At the rVV10 level, Ge$_{2}$SO$_{3}$ (space group No. 8) shows a compression modulus of 56 GPa.

According to rVV10, HfSnPtSe$_{3}$S$_{3}$ (space group No. 1) has a compression modulus of 34 GPa.

According to PET-MAD-S 1.6 (machine-learned potential), Sr$_{2}$PtSe (space group No. 123) has a compression modulus of 44 GPa.

At the MACE-MPA-0 (machine-learned potential) level, Cu$_{2}$SnSSe$_{2}$ (space group No. 36) shows a compression modulus of 53 GPa.

At the HSE06 level, NiCu3Al2 (space group P-3m1) shows a compression modulus of 123 GPa.

According to PET-MAD-S 1.6 (machine-learned potential), GaAl2N2Sb (space group Cm) has a compression modulus of 125 GPa.

At the rVV10 level, SnReS$_{4}$ (space group No. 8) shows a compression modulus of 41 GPa.

According to HISS, BaSrZnAg (space group No. 216) has a compression modulus of 23 GPa.

According to PBEsol, Ti2CuNi3Al2 (space group P-4m2) has a compression modulus of 172 GPa.

According to vdW-DF-cx, LiTiPdAl (space group No. 216) has a compression modulus of 121 GPa.

At the PBEsol level, LiTaN$_{2}$ (space group No. 122) shows a compression modulus of 79 GPa.

At the PET-MAD-S 1.6+D3(BJ) (machine-learned potential) level, BaAl$_{2}$Te$_{4}$ (space group No. 66) shows a compression modulus of 25 GPa.

According to LDA, MgIrSb (space group No. 216) has a compression modulus of 128 GPa.

At the PBEsol level, Sc2S2Te (space group Immm) shows a compression modulus of 53 GPa.

According to MACE-MPA-0 (machine-learned potential), CdAg$_{6}$Al (space group No. 187) has a compression modulus of 78 GPa.

At the HSE06 level, NbPt$_{2}$Al (space group No. 123) shows a compression modulus of 232 GPa.

According to HSE12, BeMg3TeS3 (space group R3m) has a compression modulus of 60 GPa.

According to PBEsol, B2 PdCu has a compression modulus of 184 GPa.

According to PBEsol, AuAgSn (space group No. 129) has a compression modulus of 98 GPa.

At the r2SCAN level, Ta3Te (space group Pm-3n) shows a compression modulus of 191 GPa.

At the PET-OMat-S+D3(BJ) (machine-learned potential) level, Ba$_{4}$SeSH$_{4}$ (space group No. 65) shows a compression modulus of 36 GPa.

According to SevenNet-l3i5 (machine-learned potential), BaSr$_{2}$S$_{3}$ (space group No. 71) has a compression modulus of 38 GPa.

At the PET-OMat-S (machine-learned potential) level, Ga$_{6}$N$_{5}$As (space group No. 157) shows a compression modulus of 136 GPa.

According to rVV10, TiSn2Te6 (space group P-31m) (remark: doubtful: it relaxed to a cell whose proportions differ from the given one's by over 8%) has a compression modulus of 38 GPa.